Relaxed structures from a DFT study of Y at the coincidence interface of Cu(111) with N-terminated TiN(111)

They can include metastable forms and reference structures, such as a clean host or a free molecule. Learned potentials proposed many of the starting structures, and made any amorphous part.

A periodic cell (Cu83N36Ti27Y), relaxed in r2SCAN with the first 30 atoms held:
147
Lattice="7.5849 4.3791 0 -7.5849 4.3791 0 0 0 22.9093" pbc="T T T"
Ti -0.851 1.461 18.439
Ti -3.37 2.925 18.439
Ti 1.687 2.925 18.439
Ti -5.907 4.39 18.439
Ti -0.851 4.391 18.439
Ti 4.206 4.391 18.439
Ti -3.379 5.839 18.439
Ti 1.677 5.84 18.439
Ti -0.841 7.304 18.439
N -5.062 2.926 19.383
N -0.005 2.925 19.383
N 5.052 2.926 19.383
N -0.005 0.006 19.515
N -2.533 1.466 19.525
N 2.523 1.466 19.525
N -2.533 4.385 19.515
N 2.523 4.385 19.515
N -0.005 5.845 19.525
Cu -1.255 0.756 21.129
Cu -2.557 2.927 21.129
Cu 2.499 2.927 21.129
Cu -6.315 5.093 21.129
Cu -3.784 5.135 21.129
Cu -1.259 5.093 21.129
Cu 1.273 5.135 21.129
Cu 3.798 5.093 21.129
Cu -0.029 7.306 21.129
Cu -5.062 2.926 21.278
Cu -0.005 2.925 21.278
Cu 5.052 2.926 21.278
Cu -1.371 2.191 0.294
Cu 1.177 2.18 0.307
Cu 3.684 2.195 0.29
Cu -5.144 4.393 0.302
Cu -2.622 4.382 0.256
Cu -0.088 4.394 0.299
Cu 2.435 4.38 0.254
Cu 4.97 4.395 0.303
Cu 7.491 4.381 0.257
Cu -1.351 6.559 0.308
Cu 1.16 6.573 0.294
Cu 3.706 6.56 0.311
Cu -0.182 1.453 2.336
Cu 2.348 1.459 2.349
Cu -3.97 3.651 2.342
Cu -1.45 3.653 2.33
Cu 1.085 3.651 2.334
Cu 3.608 3.655 2.333
Cu 6.144 3.65 2.343
Cu -2.718 5.839 2.33
Cu 2.348 5.831 2.337
Cu 1.08 8.03 2.336
Cu -0.18 5.839 2.351
Cu 4.877 5.839 2.358
Cu 1 0.725 4.388
Cu -2.795 2.919 4.394
Cu -0.269 2.917 4.376
Cu 2.26 2.919 4.375
Cu 4.786 2.925 4.386
Cu -4.062 5.107 4.388
Cu -1.546 5.117 4.37
Cu 0.999 5.102 4.385
Cu 3.531 5.107 4.401
Cu 6.063 5.107 4.393
Cu -0.265 7.295 4.392
Cu 2.266 7.284 4.381
Cu -1.615 2.188 6.44
Cu 0.914 2.187 6.42
Cu 3.431 2.19 6.423
Cu -5.399 4.343 6.42
Cu -2.895 4.382 6.435
Cu -0.382 4.393 6.392
Cu 2.181 4.37 6.425
Cu 7.249 4.372 6.441
Cu 0.911 6.544 6.436
Cu -1.631 6.581 6.437
Cu 4.732 4.39 6.45
Cu 3.446 6.558 6.462
Cu 2.08 1.393 8.444
Cu 0.775 3.684 8.412
Cu -0.418 1.472 8.48
Cu -4.207 3.616 8.536
Cu -1.732 3.66 8.465
Cu 3.398 3.659 8.462
Cu 5.944 3.67 8.532
Cu -3.015 5.846 8.485
Cu 2.087 5.788 8.501
Cu -0.504 5.858 8.485
Cu 4.63 5.857 8.544
Cu 0.847 7.961 8.474
Cu 0.619 0.529 10.461
Cu -0.678 2.921 10.459
Cu 4.666 2.916 10.465
Cu -4.328 5.015 10.544
Cu -1.868 5.073 10.512
Cu 0.612 5.237 10.467
Cu 2.045 7.26 10.498
Cu 5.77 5.118 10.554
Cu 3.312 5.158 10.552
Cu -3.068 2.903 10.819
Y 1.904 2.905 10.831
Cu -0.543 7.26 10.82
N -2.48 1.457 12.301
N 0.09 2.915 12.306
N -7.532 4.39 12.302
N -2.476 4.377 12.295
N 2.606 4.391 12.334
N -4.978 5.822 12.342
N 0.057 5.828 12.3
N -5 2.921 12.356
N -2.5 7.298 12.355
Ti -1.61 2.92 13.334
Ti 5.947 4.384 13.329
Ti -1.638 5.834 13.318
Ti 0.9 7.301 13.315
Ti 0.892 1.436 13.401
Ti -4.162 4.381 13.38
Ti 0.89 4.401 13.395
Ti 3.42 5.836 13.378
Ti 3.452 2.92 13.463
N -0.808 1.462 14.664
N -3.32 2.921 14.669
N 1.72 2.921 14.678
N -5.861 4.373 14.676
N -0.807 4.38 14.662
N 4.258 4.392 14.685
N -3.325 5.829 14.684
N 1.723 5.847 14.675
N -0.805 7.299 14.663
Ti -2.494 1.456 15.89
Ti -5.035 2.923 15.895
Ti 0.04 2.922 15.9
Ti -7.557 4.38 15.892
Ti -2.492 4.387 15.889
Ti 2.55 4.375 15.914
Ti -5.035 5.848 15.915
Ti 0.027 5.843 15.889
Ti -2.497 7.301 15.902
N 0.856 1.461 17.125
N -1.672 2.923 17.117
N 3.388 2.924 17.129
N -4.194 4.38 17.12
N 0.856 4.387 17.124
N 5.919 4.385 17.124
N -1.666 5.842 17.124
N 3.391 5.846 17.121
N 0.857 7.302 17.12

A periodic cell (Cu83N36Ti27Y), relaxed in r2SCAN with the first 30 atoms held:
147
Lattice="7.5849 4.3791 0 -7.5849 4.3791 0 0 0 22.9093" pbc="T T T"
Ti -0.851 1.461 18.439
Ti -3.37 2.925 18.439
Ti 1.687 2.925 18.439
Ti -5.907 4.39 18.439
Ti -0.851 4.391 18.439
Ti 4.206 4.391 18.439
Ti -3.379 5.839 18.439
Ti 1.677 5.84 18.439
Ti -0.841 7.304 18.439
N -5.062 2.926 19.383
N -0.005 2.925 19.383
N 5.052 2.926 19.383
N -0.005 0.006 19.515
N -2.533 1.466 19.525
N 2.523 1.466 19.525
N -2.533 4.385 19.515
N 2.523 4.385 19.515
N -0.005 5.845 19.525
Cu -1.255 0.756 21.129
Cu -2.557 2.927 21.129
Cu 2.499 2.927 21.129
Cu -6.315 5.093 21.129
Cu -3.784 5.135 21.129
Cu -1.259 5.093 21.129
Cu 1.273 5.135 21.129
Cu 3.798 5.093 21.129
Cu -0.029 7.306 21.129
Cu -5.062 2.926 21.278
Cu -0.005 2.925 21.278
Cu 5.052 2.926 21.278
Cu -3.613 2.166 0.286
Cu -1.1 2.175 0.314
Cu 1.444 2.165 0.284
Cu -7.411 4.363 0.255
Cu -4.875 4.375 0.304
Cu -2.355 4.365 0.258
Cu 0.183 4.378 0.3
Cu 2.703 4.363 0.253
Cu 5.24 4.379 0.301
Cu -1.087 6.544 0.289
Cu -3.631 6.551 0.319
Cu 1.424 6.553 0.321
Cu -2.164 1.431 2.347
Cu 0.362 1.419 2.332
Cu -3.428 3.616 2.337
Cu -0.903 3.62 2.345
Cu 1.631 3.615 2.325
Cu 4.154 3.618 2.34
Cu -2.17 5.798 2.347
Cu 2.889 5.798 2.335
Cu -0.899 7.994 2.333
Cu -5.963 3.615 2.352
Cu -4.7 5.799 2.358
Cu 0.353 5.799 2.361
Cu -0.717 0.681 4.389
Cu -4.518 2.867 4.391
Cu -1.983 2.877 4.392
Cu 0.544 2.869 4.376
Cu 3.07 2.868 4.38
Cu -5.783 5.051 4.399
Cu -3.259 5.056 4.405
Cu -0.732 5.054 4.41
Cu 1.803 5.055 4.389
Cu 4.347 5.07 4.367
Cu -1.989 7.249 4.392
Cu 0.533 7.237 4.392
Cu -3.057 2.137 6.429
Cu -0.54 2.134 6.438
Cu 1.981 2.116 6.42
Cu -6.874 4.28 6.429
Cu 0.708 4.308 6.44
Cu 3.273 4.334 6.374
Cu 5.79 4.324 6.441
Cu 1.978 6.497 6.448
Cu -4.348 4.306 6.466
Cu -1.831 4.318 6.465
Cu -3.084 6.51 6.453
Cu -0.558 6.489 6.453
Cu 0.894 1.327 8.44
Cu 2.208 3.594 8.376
Cu 3.469 5.775 8.45
Cu -1.576 1.395 8.517
Cu -5.432 3.541 8.531
Cu -2.909 3.543 8.538
Cu -0.392 3.585 8.525
Cu 4.708 3.612 8.477
Cu 0.922 5.726 8.51
Cu -4.178 5.766 8.523
Cu -1.665 5.772 8.523
Cu -0.367 7.881 8.511
Cu 2.493 5.053 10.446
Cu -0.156 0.469 10.484
Cu 3.904 2.754 10.517
Cu -2.662 4.89 10.531
Cu 4.946 5.031 10.531
Cu -0.221 5.114 10.516
Cu -5.112 4.842 10.561
Cu 1.135 7.133 10.622
Cu -3.956 2.755 10.653
Cu -1.443 2.78 10.659
Cu -1.388 7.182 10.681
Y 1.291 2.803 10.827
N 2.39 1.45 12.318
N 4.93 2.908 12.293
N 2.375 4.334 12.299
N -0.081 5.834 12.334
N 4.963 5.847 12.323
N 2.41 7.292 12.285
N -0.17 2.902 12.395
N -2.622 4.355 12.376
N 7.502 4.384 12.365
Ti 5.795 4.375 13.304
Ti -1.786 5.829 13.307
Ti 3.255 5.814 13.306
Ti -1.8 2.91 13.434
Ti 3.272 2.906 13.375
Ti -4.323 4.378 13.35
Ti 0.716 4.385 13.436
Ti 0.742 7.291 13.368
Ti 0.718 1.425 13.482
N -0.939 1.443 14.701
N -3.469 2.906 14.677
N 1.612 2.916 14.686
N -5.968 4.368 14.687
N -0.934 4.384 14.696
N 4.133 4.377 14.657
N -3.448 5.831 14.668
N 1.617 5.833 14.673
N -0.922 7.293 14.67
Ti 2.463 1.465 15.911
Ti -0.053 2.918 15.927
Ti 4.999 2.915 15.884
Ti -2.59 4.388 15.899
Ti 2.462 4.369 15.899
Ti 7.52 4.375 15.911
Ti -0.064 5.836 15.903
Ti 4.993 5.823 15.895
Ti 2.46 7.296 15.891
N 0.803 1.457 17.133
N -1.734 2.919 17.125
N 3.335 2.921 17.122
N -4.255 4.378 17.122
N 0.803 4.384 17.129
N 5.853 4.378 17.125
N -1.729 5.841 17.124
N 3.33 5.839 17.119
N 0.801 7.296 17.128

A periodic cell (Cu83N36Ti27Y), relaxed in r2SCAN with the first 30 atoms held:
147
Lattice="7.5849 4.3791 0 -7.5849 4.3791 0 0 0 22.9093" pbc="T T T"
Ti -0.851 1.461 18.439
Ti -3.37 2.925 18.439
Ti 1.687 2.925 18.439
Ti -5.907 4.39 18.439
Ti -0.851 4.391 18.439
Ti 4.206 4.391 18.439
Ti -3.379 5.839 18.439
Ti 1.677 5.84 18.439
Ti -0.841 7.304 18.439
N -5.062 2.926 19.383
N -0.005 2.925 19.383
N 5.052 2.926 19.383
N -0.005 0.006 19.515
N -2.533 1.466 19.525
N 2.523 1.466 19.525
N -2.533 4.385 19.515
N 2.523 4.385 19.515
N -0.005 5.845 19.525
Cu -1.255 0.756 21.129
Cu -2.557 2.927 21.129
Cu 2.499 2.927 21.129
Cu -6.315 5.093 21.129
Cu -3.784 5.135 21.129
Cu -1.259 5.093 21.129
Cu 1.273 5.135 21.129
Cu 3.798 5.093 21.129
Cu -0.029 7.306 21.129
Cu -5.062 2.926 21.278
Cu -0.005 2.925 21.278
Cu 5.052 2.926 21.278
Cu -0.001 0.007 0.251
Cu -1.285 2.196 0.302
Cu 1.263 2.185 0.298
Cu 3.776 2.196 0.297
Cu -5.055 4.394 0.298
Cu -2.537 4.387 0.252
Cu -0.001 4.397 0.302
Cu 2.523 4.38 0.252
Cu 5.059 4.397 0.302
Cu -1.262 6.564 0.302
Cu 1.246 6.572 0.302
Cu 3.793 6.561 0.303
Cu -0.01 1.466 2.334
Cu 2.523 1.466 2.334
Cu -6.326 3.654 2.334
Cu -3.795 3.652 2.333
Cu -1.29 3.669 2.329
Cu 1.258 3.657 2.334
Cu 3.79 3.659 2.334
Cu 6.338 3.667 2.328
Cu -2.532 5.845 2.335
Cu 2.521 5.82 2.329
Cu -2.534 1.466 2.365
Cu -0.006 5.845 2.364
Cu -0.047 2.953 4.348
Cu 5.099 2.954 4.348
Cu 2.527 7.255 4.348
Cu -1.254 0.748 4.41
Cu 1.259 0.737 4.363
Cu -2.546 2.933 4.41
Cu 2.527 2.929 4.363
Cu -3.794 5.115 4.364
Cu -1.281 5.127 4.41
Cu 1.259 5.1 4.409
Cu 3.792 5.1 4.411
Cu 0.014 7.313 4.409
Cu 1.18 2.244 6.33
Cu 3.873 2.246 6.332
Cu -5.06 4.294 6.33
Cu 0.029 0.027 6.476
Cu -1.298 2.218 6.465
Cu 2.525 4.348 6.476
Cu -2.565 4.406 6.476
Cu -0.034 4.403 6.463
Cu 5.087 4.404 6.465
Cu 1.263 6.541 6.463
Cu 3.787 6.542 6.466
Cu -1.236 6.596 6.462
Cu -0.134 1.452 8.545
Y 2.524 1.468 8.513
Cu -3.718 3.553 8.545
Cu -1.267 3.663 8.545
Cu 6.321 3.653 8.547
Cu 1.212 3.767 8.539
Cu 3.841 3.777 8.545
Cu -2.41 5.835 8.54
Cu 2.519 5.844 8.546
Cu 1.188 7.937 8.54
Cu -2.533 1.468 8.582
Cu -0.004 5.846 8.578
Cu 0.035 2.903 10.497
Cu 5.012 2.903 10.498
Cu -5.062 2.971 10.497
Cu -2.48 2.911 10.653
Cu -1.256 5.122 10.652
Cu 1.245 5.124 10.651
Cu 6.274 5.077 10.654
Cu 3.772 5.169 10.653
Cu -0.007 7.287 10.652
Cu 1.199 0.717 10.772
Cu 2.535 2.983 10.776
Cu -3.757 5.075 10.777
N -2.53 1.465 12.278
N 2.526 1.465 12.28
N -2.521 4.374 12.293
N 2.531 4.399 12.293
N 7.568 4.382 12.294
N -0.002 5.845 12.271
N -5.056 2.929 12.402
N -0.001 2.921 12.402
N 5.05 2.926 12.403
Ti -1.692 2.925 13.349
Ti 0.841 4.388 13.344
Ti -1.687 5.845 13.344
Ti 3.371 5.843 13.35
Ti 0.84 7.305 13.343
Ti 0.84 1.464 13.384
Ti 3.367 2.928 13.385
Ti -4.214 4.387 13.387
Ti 5.898 4.391 13.35
N -0.849 1.464 14.676
N -3.371 2.924 14.676
N 1.681 2.928 14.675
N -5.904 4.383 14.675
N -0.846 4.388 14.672
N 4.211 4.389 14.676
N -3.372 5.845 14.675
N 1.68 5.844 14.672
N -0.844 7.303 14.672
Ti -0.001 0.005 15.899
Ti -2.532 1.465 15.895
Ti 2.525 1.466 15.904
Ti -5.063 2.929 15.899
Ti 0.001 2.925 15.898
Ti 5.051 2.921 15.898
Ti -2.532 4.389 15.899
Ti 2.522 4.384 15.899
Ti -0.004 5.845 15.897
N 0.839 1.464 17.125
N -1.692 2.924 17.121
N 3.365 2.926 17.125
N -4.216 4.386 17.125
N 0.838 4.388 17.123
N 5.895 4.388 17.122
N -1.686 5.844 17.124
N 3.369 5.844 17.122
N 0.836 7.303 17.123

A slab (Cu84N36Ti27Y), relaxed in r2SCAN with the first 30 atoms held:
148
Lattice="7.5849 4.3791 0 -7.5849 4.3791 0 0 0 34.14" pbc="T T F"
Ti -0.851 1.46 12.562
Ti -3.37 2.925 12.562
Ti 1.687 2.925 12.562
Ti -5.908 4.39 12.562
Ti -0.851 4.39 12.562
Ti 4.206 4.39 12.562
Ti -3.38 5.839 12.562
Ti 1.677 5.839 12.562
Ti -0.842 7.304 12.562
N -5.062 2.925 13.506
N -0.005 2.925 13.506
N 5.052 2.925 13.506
N -0.005 0.006 13.638
N -2.534 1.465 13.649
N 2.523 1.465 13.649
N -2.534 4.385 13.638
N 2.523 4.385 13.638
N -0.005 5.844 13.649
Cu -1.256 0.756 15.253
Cu -2.558 2.927 15.253
Cu 2.499 2.927 15.253
Cu -6.316 5.093 15.253
Cu -3.784 5.134 15.253
Cu -1.259 5.093 15.253
Cu 1.273 5.135 15.253
Cu 3.798 5.093 15.253
Cu -0.029 7.306 15.253
Cu -5.062 2.925 15.401
Cu -0.005 2.925 15.401
Cu 5.052 2.925 15.401
Y 1.682 2.925 5.045
N 2.486 1.53 6.436
N 0.07 2.925 6.437
N 2.487 4.32 6.436
N 0.012 0.034 6.51
N -2.536 1.47 6.463
N -5.055 2.925 6.463
N 5.019 2.925 6.51
N -2.536 4.379 6.463
N 0.012 5.815 6.51
Ti -1.698 2.924 7.31
Ti -4.213 4.377 7.311
Ti 5.894 4.386 7.33
Ti -1.691 5.842 7.33
Ti 3.372 5.851 7.311
Ti 0.842 7.303 7.33
Ti 0.807 1.411 7.514
Ti 3.428 2.924 7.515
Ti 0.808 4.438 7.514
N -0.855 1.475 8.793
N -3.374 2.925 8.763
N -5.893 4.385 8.794
N -0.854 4.375 8.793
N 4.203 4.396 8.793
N -3.382 5.832 8.793
N 1.692 5.843 8.794
N -0.847 7.304 8.81
N 1.682 2.925 8.85
Ti 2.522 1.467 10.038
Ti -0.001 2.924 10.037
Ti -2.528 4.393 9.985
Ti 2.522 4.382 10.037
Ti 5.057 5.834 9.985
Ti -0.012 5.857 10.019
Ti -2.517 7.303 10.018
Ti 2.513 7.303 9.987
Ti -0.012 8.749 10.018
N 0.836 1.461 11.244
N -1.696 2.924 11.231
N 3.37 2.924 11.244
N -4.215 4.378 11.231
N 0.835 4.388 11.244
N 5.892 4.388 11.242
N -1.692 5.84 11.242
N 3.371 5.849 11.231
N 0.843 7.303 11.242
Cu -0.004 0.008 17.307
Cu -2.532 4.387 17.307
Cu 2.524 4.387 17.307
Cu -1.281 2.198 17.353
Cu 1.266 2.187 17.354
Cu 3.776 2.199 17.354
Cu -5.054 4.398 17.353
Cu 0.003 4.398 17.353
Cu 5.059 4.398 17.353
Cu -1.262 6.566 17.354
Cu 1.247 6.578 17.354
Cu 3.794 6.566 17.354
Cu -2.532 1.471 19.422
Cu -0.005 1.466 19.408
Cu 2.524 1.47 19.423
Cu -6.328 3.663 19.407
Cu -3.791 3.661 19.407
Cu -1.271 3.663 19.407
Cu 1.265 3.661 19.408
Cu 3.785 3.663 19.407
Cu 6.322 3.661 19.407
Cu -2.534 5.845 19.408
Cu -0.004 5.85 19.423
Cu 2.523 5.845 19.408
Cu -1.265 0.743 21.479
Cu 1.261 0.743 21.48
Cu -5.058 2.933 21.47
Cu -2.53 2.934 21.479
Cu -0.001 2.933 21.47
Cu 2.527 2.934 21.479
Cu 5.055 2.933 21.47
Cu -3.793 5.122 21.479
Cu -1.267 5.122 21.479
Cu 1.263 5.122 21.479
Cu 3.79 5.122 21.48
Cu -0.001 7.313 21.479
Cu -0.002 0.015 23.543
Cu -3.794 2.205 23.542
Cu -1.264 2.205 23.542
Cu 1.262 2.205 23.542
Cu 3.792 2.205 23.542
Cu -5.058 4.394 23.542
Cu -2.53 4.394 23.543
Cu -0.001 4.394 23.542
Cu 2.527 4.394 23.543
Cu 5.055 4.394 23.542
Cu -1.266 6.584 23.542
Cu 1.264 6.584 23.542
Cu -2.526 1.478 25.601
Cu 0.002 1.478 25.602
Cu 2.53 1.478 25.601
Cu -6.319 3.667 25.602
Cu -3.791 3.667 25.602
Cu -1.262 3.667 25.602
Cu 1.266 3.667 25.602
Cu 3.794 3.667 25.602
Cu 6.323 3.667 25.602
Cu -2.526 5.857 25.602
Cu 0.002 5.857 25.601
Cu 2.53 5.857 25.602
Cu -1.264 0.748 27.642
Cu 1.265 0.748 27.642
Cu -5.056 2.937 27.642
Cu -2.528 2.937 27.642
Cu 0.001 2.937 27.642
Cu 2.529 2.937 27.642
Cu 5.057 2.937 27.643
Cu -3.792 5.127 27.642
Cu -1.263 5.127 27.642
Cu 1.265 5.127 27.642
Cu 3.793 5.127 27.642
Cu 0.001 7.317 27.642

A slab (Cu84N36Ti27Y), relaxed in r2SCAN with the first 30 atoms held:
148
Lattice="7.5849 4.3791 0 -7.5849 4.3791 0 0 0 34.14" pbc="T T F"
Ti -0.851 1.46 12.562
Ti -3.37 2.925 12.562
Ti 1.687 2.925 12.562
Ti -5.908 4.39 12.562
Ti -0.851 4.39 12.562
Ti 4.206 4.39 12.562
Ti -3.38 5.839 12.562
Ti 1.677 5.839 12.562
Ti -0.842 7.304 12.562
N -5.062 2.925 13.506
N -0.005 2.925 13.506
N 5.052 2.925 13.506
N -0.005 0.006 13.638
N -2.534 1.465 13.649
N 2.523 1.465 13.649
N -2.534 4.385 13.638
N 2.523 4.385 13.638
N -0.005 5.844 13.649
Cu -1.256 0.756 15.253
Cu -2.558 2.927 15.253
Cu 2.499 2.927 15.253
Cu -6.316 5.093 15.253
Cu -3.784 5.134 15.253
Cu -1.259 5.093 15.253
Cu 1.273 5.135 15.253
Cu 3.798 5.093 15.253
Cu -0.029 7.306 15.253
Cu -5.062 2.925 15.401
Cu -0.005 2.925 15.401
Cu 5.052 2.925 15.401
Y -1.691 2.924 5.034
N -0.008 0.011 6.463
N -2.494 1.532 6.452
N 2.519 1.456 6.475
N -5.055 2.925 6.464
N -0.083 2.925 6.453
N 5.061 2.925 6.476
N -2.494 4.317 6.452
N 2.519 4.393 6.475
N -0.008 5.839 6.463
Ti 0.842 1.452 7.327
Ti 3.367 2.924 7.326
Ti -4.231 4.381 7.328
Ti 0.842 4.396 7.327
Ti 5.904 4.375 7.328
Ti 3.354 5.847 7.329
Ti -1.681 5.853 7.328
Ti 0.838 7.303 7.321
Ti -1.69 2.924 7.779
N -0.837 1.443 8.817
N -3.398 2.925 8.817
N 1.674 2.925 8.795
N -5.904 4.387 8.787
N -0.837 4.406 8.817
N 4.212 4.391 8.796
N -3.373 5.837 8.795
N 1.68 5.842 8.786
N -0.847 7.304 8.786
Ti -0.013 0.02 9.991
Ti 2.528 1.472 9.991
Ti -5.044 2.924 9.993
Ti 5.044 2.924 9.991
Ti 2.528 4.376 9.99
Ti -0.013 5.829 9.991
Ti 0.013 2.924 10.052
Ti -2.543 4.4 10.053
Ti 5.042 5.828 10.053
N 0.847 1.456 11.242
N 3.367 2.924 11.23
N -4.232 4.387 11.242
N 0.846 4.392 11.242
N 5.899 4.372 11.242
N 3.354 5.84 11.242
N -1.685 5.855 11.242
N 0.838 7.303 11.23
N -1.69 2.924 11.253
Cu -2.535 4.381 17.306
Cu 2.522 4.381 17.307
Cu 7.579 4.381 17.307
Cu -1.282 2.192 17.353
Cu 1.264 2.181 17.353
Cu 3.774 2.192 17.353
Cu -5.056 4.392 17.353
Cu 0.001 4.392 17.354
Cu 5.058 4.392 17.354
Cu -1.265 6.56 17.353
Cu 1.245 6.571 17.352
Cu 3.792 6.56 17.353
Cu -0.009 1.454 19.408
Cu 2.521 1.459 19.422
Cu -3.795 3.65 19.408
Cu 1.261 3.649 19.408
Cu 6.318 3.649 19.408
Cu -1.275 3.651 19.407
Cu 3.782 3.651 19.407
Cu -2.537 5.833 19.407
Cu -0.007 5.838 19.422
Cu 2.519 5.833 19.407
Cu 5.049 5.838 19.423
Cu 1.253 8.03 19.407
Cu 1.256 0.726 21.479
Cu -2.535 2.917 21.479
Cu -0.007 2.917 21.47
Cu 2.522 2.917 21.479
Cu 5.05 2.916 21.47
Cu -3.799 5.106 21.479
Cu -1.272 5.105 21.479
Cu 1.258 5.106 21.479
Cu 3.784 5.105 21.479
Cu 6.315 5.105 21.479
Cu -0.007 7.296 21.479
Cu 2.522 7.296 21.47
Cu -1.271 2.184 23.541
Cu 1.256 2.184 23.541
Cu 3.785 2.185 23.542
Cu -5.064 4.373 23.542
Cu -2.536 4.374 23.543
Cu -0.008 4.373 23.542
Cu 2.52 4.373 23.543
Cu 5.049 4.373 23.541
Cu -1.272 6.564 23.542
Cu 1.257 6.564 23.541
Cu 3.784 6.564 23.542
Cu -0.008 8.752 23.543
Cu -0.006 1.454 25.602
Cu -3.798 3.644 25.602
Cu -1.27 3.644 25.602
Cu 1.258 3.644 25.602
Cu 3.787 3.644 25.602
Cu -5.062 5.834 25.601
Cu -2.534 5.833 25.602
Cu -0.006 5.834 25.601
Cu 2.523 5.833 25.602
Cu 5.051 5.833 25.601
Cu -1.27 8.023 25.602
Cu 1.259 8.023 25.602
Cu -2.536 2.912 27.642
Cu -0.007 2.912 27.643
Cu 2.521 2.912 27.643
Cu -6.328 5.102 27.642
Cu -3.8 5.102 27.642
Cu -1.272 5.102 27.642
Cu 1.256 5.102 27.642
Cu 3.785 5.101 27.642
Cu 6.313 5.102 27.642
Cu -2.536 7.291 27.643
Cu -0.008 7.291 27.642
Cu 2.521 7.291 27.642

A slab (Cu83N36Ti27Y), relaxed in r2SCAN with the first 30 atoms held:
147
Lattice="7.5849 4.3791 0 -7.5849 4.3791 0 0 0 34.14" pbc="T T F"
Ti -0.851 1.46 12.562
Ti -3.37 2.925 12.562
Ti 1.687 2.925 12.562
Ti -5.908 4.39 12.562
Ti -0.851 4.39 12.562
Ti 4.206 4.39 12.562
Ti -3.38 5.839 12.562
Ti 1.677 5.839 12.562
Ti -0.842 7.304 12.562
N -5.062 2.925 13.506
N -0.005 2.925 13.506
N 5.052 2.925 13.506
N -0.005 0.006 13.638
N -2.534 1.465 13.649
N 2.523 1.465 13.649
N -2.534 4.385 13.638
N 2.523 4.385 13.638
N -0.005 5.844 13.649
Cu -1.256 0.756 15.253
Cu -2.558 2.927 15.253
Cu 2.499 2.927 15.253
Cu -6.316 5.093 15.253
Cu -3.784 5.134 15.253
Cu -1.259 5.093 15.253
Cu 1.273 5.135 15.253
Cu 3.798 5.093 15.253
Cu -0.029 7.306 15.253
Cu -5.062 2.925 15.401
Cu -0.005 2.925 15.401
Cu 5.052 2.925 15.401
N -0.005 0.006 6.501
N -2.534 1.465 6.501
N 2.523 1.466 6.502
N -5.062 2.925 6.501
N -0.005 2.925 6.501
N 5.051 2.925 6.501
N -2.534 4.385 6.501
N 2.523 4.385 6.501
N -0.005 5.845 6.501
Ti 0.837 1.466 7.309
Ti -1.691 2.925 7.309
Ti 3.366 2.925 7.309
Ti -4.219 4.385 7.309
Ti 0.837 4.385 7.309
Ti 5.894 4.385 7.309
Ti -1.691 5.845 7.309
Ti 3.366 5.845 7.309
Ti 0.838 7.304 7.309
N -0.848 1.465 8.846
N -3.375 2.925 8.846
N 1.681 2.925 8.846
N -5.905 4.385 8.846
N -0.848 4.385 8.846
N 4.208 4.385 8.846
N -3.377 5.844 8.846
N 1.68 5.844 8.846
N -0.847 7.304 8.846
Ti -0.005 0.005 9.992
Ti -2.533 1.464 9.992
Ti 2.524 1.464 9.992
Ti -5.061 2.924 9.993
Ti -0.005 2.924 9.993
Ti 5.052 2.924 9.994
Ti -2.533 4.384 9.992
Ti 2.524 4.384 9.992
Ti -0.005 5.843 9.992
N 0.838 1.465 11.236
N -1.69 2.924 11.236
N 3.366 2.925 11.236
N -4.219 4.384 11.236
N 0.838 4.384 11.236
N 5.894 4.384 11.236
N -1.69 5.844 11.237
N 3.366 5.844 11.237
N 0.838 7.304 11.236
Cu -0.005 0.008 17.308
Cu -2.531 4.387 17.307
Cu 2.525 4.387 17.308
Cu -1.281 2.197 17.353
Cu 1.266 2.186 17.355
Cu 3.777 2.198 17.354
Cu -5.053 4.399 17.354
Cu 0.005 4.397 17.354
Cu 5.058 4.397 17.354
Cu -1.261 6.564 17.354
Cu 1.249 6.578 17.354
Cu 3.793 6.566 17.354
Cu -2.535 1.468 19.422
Cu -0.006 1.464 19.409
Cu 2.525 1.471 19.426
Cu -6.328 3.664 19.406
Cu -3.79 3.663 19.406
Cu -1.269 3.66 19.406
Cu 1.267 3.659 19.411
Cu 3.784 3.66 19.411
Cu 6.32 3.658 19.407
Cu -2.533 5.843 19.409
Cu -0.001 5.848 19.421
Cu 2.524 5.844 19.409
Cu -1.268 0.739 21.476
Cu 1.263 0.745 21.483
Cu -5.057 2.935 21.466
Cu -2.529 2.932 21.474
Cu 0.003 2.93 21.474
Cu 2.528 2.932 21.494
Cu 5.053 2.93 21.474
Cu -3.792 5.124 21.482
Cu -1.263 5.118 21.475
Cu 1.267 5.119 21.482
Cu 3.788 5.118 21.483
Cu -0.001 7.311 21.474
Cu -0.002 0.014 23.533
Cu -3.797 2.2 23.532
Cu -1.263 2.201 23.532
Cu -5.058 4.399 23.548
Cu -2.531 4.393 23.534
Cu 0.005 4.387 23.549
Cu 5.048 4.386 23.549
Cu -1.27 6.58 23.532
Cu 1.264 6.579 23.532
Cu 1.266 2.204 23.561
Cu 3.787 2.204 23.563
Cu 2.525 4.386 23.564
Cu -2.515 1.478 25.587
Cu 0.004 1.476 25.594
Cu -6.317 3.651 25.588
Cu -3.795 3.652 25.587
Cu -1.272 3.672 25.588
Cu 6.331 3.672 25.588
Cu 2.529 5.849 25.594
Cu -2.531 5.855 25.594
Cu -0.011 5.856 25.587
Cu 2.529 1.492 25.661
Cu 1.281 3.654 25.663
Cu 3.779 3.655 25.661
Cu -0.074 2.919 27.629
Cu -6.37 5.067 27.628
Cu -3.744 5.066 27.631
Cu 1.238 5.194 27.632
Cu 3.818 5.193 27.629
Cu -2.455 7.3 27.629
Cu -1.275 0.738 27.664
Cu -5.056 2.946 27.663
Cu -2.529 2.934 27.656
Cu -1.253 5.117 27.663
Cu 0 7.313 27.656
Y 2.528 2.933 28.558
